Computed values

CaCoN in P42/mmc was studied in DFT (r2SCAN), where its formation energy equals -0.72 eV per atom.

zinc blende beryllium polonide was studied in r²SCAN, of the electrons alone, at long wavelengths, where its birefringence equals 0.000 and its refractive index equals 2.894.